DFT results

At the r2SCAN+U level, the (111) orthorhombic BeMo$_2$O$_4$ surface [Pnma] shows a surface formation energy of 1.81 J m⁻². At the r2SCAN level, the (1-10) triclinic As$_4$O$_{17}$Sr$_{10}$ surface [P1] (remark: may be polar) shows a surface formation energy of 0.75 J m⁻². At the r2SCAN level, the (001) monoclinic N$_{10}$Na$_2$Zr$_7$ surface [P2$_1$/m] shows a surface formation energy of 0.98 J m⁻². At the r2SCAN+rVV10 level, the (10-12) trigonal Ge$_2$Te$_5$Zn$_2$ surface [P-3m1] shows a surface formation energy of 0.33 J m⁻². At the r2SCAN level, the (111) perovskite O$_3$ScV surface (remark: may be polar) shows a surface formation energy of 1.61 J m⁻². According to r2SCAN, the (100) monoclinic Al$_2$CoGaO$_6$ surface [Cm] (spin-restricted) has a surface formation energy of 0.99 J m⁻². At the r2SCAN level, the (031) surface of Pt3InGe5 [Imm2] shows a surface formation energy of 0.69 J m⁻². According to r2SCAN, the (10-1) surface of ScZr4Co2Ni3Sn5 [C2] has a surface formation energy of 1.83 J m⁻². According to r2SCAN, the (111) orthorhombic GeHf surface [Cmcm] has a surface formation energy of 1.11 J m⁻². According to PBEsol, the (101) tetragonal Al$_3$GeP$_2$ surface [I-4m2] (remark: perhaps lowered by a distortion) has a surface formation energy of 0.84 J m⁻². At the r2SCAN level, the (11-23) rhombohedral Nb$_2$O$_{12}$Sr$_7$ surface [R32] (remark: may be polar) shows a surface formation energy of 1.02 J m⁻². At the r2SCAN level, the (100) orthorhombic BGeRh$_4$ surface [Pnma] shows a surface formation energy of 1.87 J m⁻². According to r2SCAN+U, the (112) surface of La2NiHfO6 [P21/c] has a surface formation energy of 1.27 J m⁻². According to r2SCAN+rVV10, the (10-10) rhombohedral In$_7$Te$_{10}$ surface [R32] (remark: perhaps lowered by a distortion) has a surface formation energy of 0.36 J m⁻². At the r2SCAN level, the (10-12) hexagonal B$_{36}$V$_{17}$Zr surface [P6/mmm] shows a surface formation energy of 2.94 J m⁻². At the r2SCAN level, the (111) orthorhombic Bi$_3$Ca$_2$F$_{20}$K$_3$Sr$_2$ surface [Cmm2] shows a surface formation energy of 0.42 J m⁻².